Simulation summary

At the LDA level, Be_{Pt} in L12 Pt3Sn in Pm-3m (8.33% Be substitution) shows a density of states within about 0.4 eV of the Fermi level of 0.360 states/eV per atom.
According to vdW-DF-cx, an IrGaAl4(010) slab in I4_1/amd (10.5 Å thick film) (remark: doubtful: it includes the strain energy of another functional's geometry) has a surface energy of 1.6 J/m2.
At the LDA+SOC level, U2Fe2Sn in P4/mbm (remark: doubtful: the average over energy may be far from the value at the Fermi level itself, and can even change the other way) shows a density of states within about 0.4 eV of the Fermi level of 1.590 states/eV per atom.
According to PBEsol, an AgCu3Ni2Sn2(11-20) slab in R-3m (10.7 Å thick film) has a surface energy of 1.2 J/m2.
According to B1WC, LaLuW3O12 in Cc has a median energy of the optical transitions of 9.535 eV.
According to rev-vdW-DF2, an ordered In0.75Ga0.25As(11-20) slab in P3m1 (4.2 Å thick film) has an electron affinity of 3.7 eV.
At the rev-vdW-DF2 level, an ordered Zr0.5Ti0.5PtSi(010) slab in Pmc2_1 (22.3 Å thick film) (remark: doubtful: it includes the strain energy of another functional's geometry) shows a surface energy of 2.5 J/m2.
At the r2SCAN+rVV10 level, a Co2Ni3Cu(0001) slab in P-3m1 (18.2 Å thick film) shows a net magnetic moment of 1.0 μB/atom.